DFT results

compound	symmetry	system	method	remark	result	observed
CuInS2	P63/mmc	-	GGA-PBE	-	calculated widest gap near the Fermi level 0.776 eV; calculated gap between filled and empty levels 0.776 eV	CuInS2 (chalcopyrite, I-42d): band gap = 1.53 eV
triclinic InAlAs2	P1, triclinic	-	HSE06 hybrid DFT	-	calculated widest gap near the Fermi level 1.442 eV; calculated gap between filled and empty levels 1.442 eV	-
InGaO3	R32	-	HSE06@PBE	-	calculated widest gap near the Fermi level 2.878 eV; calculated gap between filled and empty levels 2.878 eV	InGaO3 (β-Ga2O3 type, C2/m): band gap = 3.3 eV (approximate)
GeS (germanium monosulfide)	-	neutral antisite germanium on the sulfur sublattice (Ge_S) in a sheet, periodic cell with 32 atoms	r2SCAN meta-GGA	-	calculated widest gap near the Fermi level 0.949 eV; calculated gap between filled and empty levels 0.949 eV	-
rhombohedral Mg5Zn2O7	R-3m, rhombohedral	aluminum incorporated on the magnesium sublattice (Al_Mg) (site 3 of 3), 20% Al substitution	GGA-PBE	-	calculated widest gap near the Fermi level 1.930 eV; calculated gap between filled and empty levels 0.000 eV	-
tetragonal KTaO3 (KTO)	P4/mmm, tetragonal	neutral potassium vacancy defect (Vac_K), -1% biaxial strain in the (001) plane, 30-atom supercell	HSE03	doubtful: the moment doesn't fit the electron count, so bands are partly filled on this k-mesh	calculated widest gap near the Fermi level 3.001 eV; calculated gap between filled and empty levels 0.000 eV; net spin moment of the cell 0.514 μB; largest spin moment on one atom 0.047 μB	KTaO3 (Pm-3m): band gap = 3.6 eV (n-type)
trigonal MgCd2Te3	P3m1, trigonal	-	GGA-PBEsol	-	calculated widest gap near the Fermi level 0.741 eV; calculated gap between filled and empty levels 0.741 eV	-
orthorhombic HfTi3O8	C222, orthorhombic	neutral xenon interstitial (Xe_i), periodic cell with 36 atoms	HSEsol	-	calculated widest gap near the Fermi level 3.687 eV; calculated gap between filled and empty levels 3.687 eV	-
trigonal CdHgTe2	P3m1, trigonal	neutral tellurium vacancy defect (Vac_Te) (next to 3 Cd and 1 Hg), periodic cell with 36 atoms	DFT-LDA	-	calculated widest gap near the Fermi level 0.453 eV; calculated gap between filled and empty levels 0.453 eV	-
monoclinic Al2PAs	Cm, monoclinic	tellurium incorporated on the arsenic sublattice (Te_As), biaxially strained by -3.6% in the (11-20) plane ({110} in cubic notation), 25% replaced by tellurium	GGA-PBEsol	-	calculated widest gap near the Fermi level 0.283 eV; calculated gap between filled and empty levels 0.000 eV	-
monoclinic Mg2ZnO3	P21/m, monoclinic	neutral oxygen vacancy defect (Vac_O) (next to 4 Mg and 2 Zn), periodic cell with 24 atoms	PBE0@PBE	-	calculated widest gap near the Fermi level 3.745 eV; calculated gap between filled and empty levels 3.745 eV	-
rhombohedral Li2ZrTeO6	R3, rhombohedral	manganese incorporated on the lithium sublattice (Mn_Li) (site 2 of 2), substituted fraction x = 1/8	LAK	doubtful: the moment doesn't fit the electron count, so bands are partly filled on this k-mesh	calculated widest gap near the Fermi level 1.319 eV; calculated gap between filled and empty levels 0.000 eV	undoped Li2ZrTeO6 (R3): band gap = 4.06 eV
rhombohedral TlBiS2 (thallium bismuth sulfide)	R-3m, rhombohedral	phosphorus incorporated on the sulfur sublattice (P_S), doped with 12.5% phosphorus and biaxially strained by +1.5% in the (0001) plane	HSE06 hybrid DFT	-	calculated widest gap near the Fermi level 0.372 eV; calculated gap between filled and empty levels 0.000 eV	undoped TlBiS2 (R-3m): band gap = 0.4 eV
CaF2	Fm-3m	neutral F vacancy, 24-atom cell	GGA-PBE	-	calculated widest gap near the Fermi level 5.791 eV; calculated gap between filled and empty levels 0.000 eV	undoped CaF2 (Fm-3m): band gap = 12.1 eV (bulk)
PbSi2N4	I-42d	Sb substituting for Pb, 1 in 4	GGA-PBEsol	-	calculated widest gap near the Fermi level 0.593 eV; calculated gap between filled and empty levels 0.000 eV	-
tetragonal HfZrGe2O8	I-4, tetragonal	silicon incorporated on the germanium sublattice (Si_Ge) (site 2 of 2), substituted fraction x = 1/4	HSE06@PBE	-	calculated widest gap near the Fermi level 5.999 eV; calculated gap between filled and empty levels 5.999 eV	-
monoclinic Na3BN2	P21/c, monoclinic	mercury incorporated on the boron sublattice (Hg_B), substituted fraction x = 1/4	GGA-PBE	-	calculated widest gap near the Fermi level 0.959 eV; calculated gap between filled and empty levels 0.095 eV	-
rhombohedral GaAlAsSb	R3m, rhombohedral	-	rSCAN	-	calculated widest gap near the Fermi level 0.798 eV; calculated gap between filled and empty levels 0.798 eV	-
monoclinic Hf2ZrTiO8	Pm, monoclinic	nitrogen incorporated on the oxygen sublattice (N_O) (site 1 of 8), substituted fraction x = 1/16	GGA-PBE	-	calculated widest gap near the Fermi level 2.351 eV; calculated gap between filled and empty levels 0.637 eV	-
CdZnW2O8	P2	neutral O vacancy (site 1 of 4), 24-atom cell	PBE0@PBE	-	calculated widest gap near the Fermi level 3.093 eV; calculated gap between filled and empty levels 3.093 eV	-
Ge2Sc2Te5	P-3m1	Sn substituting for Sc, 1 in 8	rev-vdW-DF2	-	calculated widest gap near the Fermi level 0.686 eV; calculated gap between filled and empty levels 0.000 eV	-
tetragonal zirconium oxysulfide	-	neutral sulfur vacancy defect (Vac_S), periodic cell with 48 atoms	GGA-PBE	-	calculated widest gap near the Fermi level 1.102 eV; calculated gap between filled and empty levels 0.000 eV	-
YNbO4	P2/c	-	GGA-PBEsol	-	calculated widest gap near the Fermi level 3.272 eV; calculated gap between filled and empty levels 3.272 eV	YNbO4 (C2/c): optical gap = 4.3 eV (luminescence excitation spectrum)
rhombohedral AlInO3	R3c, rhombohedral	neutral indium vacancy defect (Vac_In), periodic cell with 40 atoms	HSE06 hybrid DFT	-	calculated widest gap near the Fermi level 2.071 eV; calculated gap between filled and empty levels 1.474 eV; net spin moment of the cell 3 μB; largest spin moment on one atom 0.671 μB	-